DFT results

Crystal; Symmetry; Case; Theory; Result
alpha-quartz silica; -; complex of sulfur substituting for oxygen and an interstitial hydrogen atom; hybrid DFT (HSE06); "transition level (−/+) above Ev 5.03 eV; transition level (−/+) below Ec 2.76 eV"
chalcopyrite BeSiAs2; -; -; DFT (r2SCAN); "energy above hull (E_hull) 0.0 meV/atom; atomisation energy per atom 3.85 eV per atom; density ρ 4.10 g/cm^3"
tetragonal Zn3Au2Rh(100) surface; P4/mmm; terminated by a half-occupied layer of Zn over RhAu2; DFT (r2SCAN); direction-averaged surface stress (tensile positive) 2.8 N/m
monoclinic Mg2Ag2SeO6(001) surface; C2/m; terminated by a half-occupied layer of Ag over 3 O, from the bulk band edges; DFT (r2SCAN); E_vac − E_CBM 2.07 eV